Simulation summary

- LiF [Fm-3m, cubic]: r²SCAN's harmonic phonons zero-point shift of the gap at a fixed lattice, with r2SCAN's phonons -1249 meV, shift of the gap at 300 K at a fixed lattice, with r2SCAN's phonons -1443 meV